A (110) slab of AlCoCuIr (thickness of about 8 Å, with substitution of the outermost Al by Ni) was studied in LDA, where its work function equals 5.04 eV.
In replacing Ga (In_Ga) (9-fold site) in Ga4Nb5 (space group P63/mcm) (1 out of 16) was studied in HSE06, where its electronic DOS in a window of about ±0.4 eV centered on the Fermi energy equals 0.346 states/eV per atom.